First-principles data

[DFT-HSE06] palladium bismuth sulfide PdBiS (space group P2₁3, No. 198), neutral vacancy on the Pd sublattice (VPd), 24-atom supercell: electronic DOS in a window of about ±0.4 eV centered on the Fermi energy = 0.270 states/eV per atom
[DFT-PBEsol] Zr2Ti4VN7 (space group Imm2): electronic DOS in a window of about ±0.4 eV centered on the Fermi energy = 0.472 states/eV per atom, arithmetic mean of the Voigt and Reuss shear moduli = 178.8 GPa, VRH-averaged elastic modulus E = 444.3 GPa, Voigt-Reuss-Hill Poisson ratio ν_VRH = 0.242
[DFT-HSE06] Ge₂Si (space group P-3m1, No. 164), (10-10) slab, d_slab = 6.8 Å, hydrogen termination: electron affinity (EA) = 3.01 eV
[DFT-r2SCAN] Ni2AlO4 (space group I41/amd), neutral B interstitial, 28-atom cell: largest displacement of a host atom = 0.362 Å
[rVV10] Sr₂SI₂ (space group C2/m, No. 12): hole conductivity effective mass (directional harmonic mean) = 0.609 m_e
[DFT-HSE06] cesium magnesium chloride Cs₂MgCl₄ (space group I4/mmm, No. 139), (100) slab, 10.1 Å thick: calculated direct gap Eg,dir = 5.739 eV
[DFT-PBEsol] Ca5Ir3S6O6 (space group P-62m): heat of formation = -1.30 eV/atom
[DFT-PBEsol] WCr₅ intermetallic (space group C2/m, No. 12): heat of formation = 0.06 eV/atom